Simulation summary

Q: What does r2SCAN+rVV10 give for R-3 NaBiO3(0001) on P63/mmc MoSe2(0001)?
A: The work of interfacial separation is 0.345 J/m2, the minimum interfacial distance is 3.10 Å and the interface dipole is -0.395 eV.

Task: estimate the dielectric-dependent PBE0 result for an amorphous Al0.5Sc0.5O0.91N0.39/4H-SiC stack (remark: a learned potential made the glass).
Answer: computed insulator bandgap Eg 4.89 eV

Q: What does r2SCAN+rVV10 give for a bilayer of YSe3?
A: The normal stiffness Kn is 62.4 GPa/nm, the interlayer shear force constant per unit area is 14.5 GPa/nm and the van der Waals gap (nucleus to nucleus) is 3.53 Å.

Task: estimate the r2SCAN+rVV10 result for SmSF(001) [P4/nmm] with a Co2FeAl(100) [Fm-3m] overlayer.
Answer: minimum interfacial distance 2.26 Å

Task: estimate the r2SCAN+rVV10 result for Zr3Al3C5(0001) [P63/mmc] with a Na(111) [Im-3m] overlayer.
Answer: work of interfacial separation 1.21 J/m2, minimum interfacial distance 2.74 Å and Φ(Na) − Φ(Zr3Al3C5) -1.82 eV

Q: What does r2SCAN+rVV10 give for TaN(11-20) [P-62m] with a V(100) [Im-3m] overlayer?
A: The minimum interfacial distance is 2.01 Å.

Q: What does r2SCAN+rVV10 with HSE06 band edges give for Pnma YScO3(100) on I-42d ZnGeP2(110)?
A: The valence band offset Ev(YScO3) − Ev(ZnGeP2) is -2.78 eV and the conduction band offset Ec(YScO3) − Ec(ZnGeP2) is 1.66 eV.

Task: estimate the r2SCAN+rVV10 result for RbHoO2(0001) [R-3m] with a Ge2ON2(100) [Cmc21] overlayer.
Answer: work of interfacial separation 0.912 J/m2, minimum interfacial distance 2.71 Å and interface dipole 6.96 eV

Q: What does r²SCAN give for Re3Zr on amorphous HfO2 (remark: a learned potential made the glass; this method failed a lab check: effective work function on HfO₂)?
A: The effective work function (EWF) is 3.72 eV.

Q: What does HSE06 with spin–orbit coupling give for Ga0.0625Al0.9375As/GaAs (substrate: GaAs(001))?
A: The conduction band offset Ec(GaAs) − Ec(Al0.9375Ga0.0625As) is -0.117 eV, the valence band offset Ev(Al0.9375Ga0.0625As) − Ev(GaAs) is -0.547 eV, the computed energy gap of Ga0.0625Al0.9375As is 1.97 eV and the computed energy gap of GaAs is 1.30 eV.

Task: estimate the r2SCAN+rVV10 result for Cu(111) [Fm-3m] with a CaTi2O4(001) [Cmcm] overlayer, lattice match 2.
Answer: work of interfacial separation 1.82 J/m2, minimum interfacial distance 2.80 Å and Φ(CaTi2O4) − Φ(Cu) -2.09 eV

Task: estimate the r2SCAN+rVV10 with HSE06 band edges result for a vertical PtTe2/MoSe2 heterostructure of monolayers (remark: this method failed a lab check: barrier for holes).
Answer: valence band offset Ev(MoSe2) − Ev(PtTe2) -0.990 eV

Q: What does r2SCAN+rVV10 give for P42/mnm ZnF2(110) on Fd-3m Si(110)?
A: The work of interfacial separation is 1.43 J/m2, the minimum interfacial distance is 1.71 Å and the interface dipole is 0.434 eV.

Task: estimate the r2SCAN+rVV10 with HSE06 band edges result for a film of Sr(0001) [P63/mmc] on Cs2HgO2(101) [I4/mmm], lattice match 3 (remark: this method failed a lab check: a barrier's change between two metals on one substrate).
Answer: Schottky barrier Φn 0.288 eV and Schottky barrier Φp 3.12 eV

Q: What does r2SCAN+rVV10 give for Sc2O3(100) [Ia-3] with a TiN(100) [Fm-3m] overlayer (remark: this method failed a lab check: work of separation)?
A: The work of interfacial separation is 1.21 J/m2.

Task: estimate the r²SCAN result for Mg/ZnTe(110).
Answer: interface energy per unit area -0.233 J/m2